Computed values

- atomic oxygen on the V(110) surface following a 1 L O2 exposure at 250 K: kinetic Monte Carlo on PET-MAD (a learned potential) O coverage 0.33 ML